1. polar Pca2₁ phase of Hf0.5Zr0.5O2 with 12.5 cat.% Y and 6.25 cat.% Mo, cell and ions relaxed to zero stress, single Hf13Zr13Y4Mo2O64 SQS cell, single-domain state, 1 along the long axis, 3 along P measured from the fluorite phase: DFT (LDA) (remark: not checked against measurements) piezoelectric tensor element e33 -1.87 C/m², piezoelectric tensor element e31 -1.61 C/m², piezoelectric tensor element e32 -1.67 C/m², piezoelectric tensor element e15 -0.21 C/m², piezoelectric tensor element e24 0.78 C/m²
2. polar orthorhombic HfO2 whose cation sites are 12.5% Y and 6.25% Ge, with 3.12% of the O sites vacant to compensate, cell and ions relaxed to zero stress, single Hf26Y4Ge2O62 SQS cell, single-domain state, 1 along the long axis, 3 along P measured from the fluorite phase: hybrid DFT (HSE06) (remark: not checked against measurements; functionals disagree widely) piezoelectric tensor element e33 -0.90 C/m²
3. wurtzite ZnS doped with 33.3% Ca on the cation sites, stress-free, Zn32Ca16S48 SQS supercell, one configuration, monodomain: r2SCAN+rVV10 (remark: not checked against measurements) piezoelectric tensor element e33 0.98 C/m², piezoelectric tensor element e31 -0.23 C/m², piezoelectric tensor element e15 -0.31 C/m², piezoelectric modulus e31,f of a laterally clamped film -0.47 C/m²
4. Y-doped polar orthorhombic HfO2 (Pca2₁) with Y on 12.5% of cation sites and charge-compensating vacancies on 3.12% of O sites, ε_biax = -2%, (001) film, one Hf28Y4O62 SQS, monodomain, axes: 1 long, 3 along P (P = 0 in fluorite): DFT (PBEsol) (remark: not checked against measurements) piezoelectric tensor element e33 -0.30 C/m², piezoelectric tensor element e31 0.26 C/m², piezoelectric tensor element e32 -1.20 C/m², piezoelectric tensor element e15 0.37 C/m², piezoelectric tensor element e24 0.87 C/m²
5. wurtzite ZnS doped with 50% Cd on the cation sites, stress-free, Zn24Cd24S48 SQS supercell, one configuration, monodomain: r2SCAN+rVV10 (remark: not checked against measurements) piezoelectric tensor element e33 0.39 C/m², piezoelectric tensor element e31 -0.23 C/m², piezoelectric tensor element e15 -0.19 C/m², piezoelectric modulus e31,f of a laterally clamped film -0.39 C/m²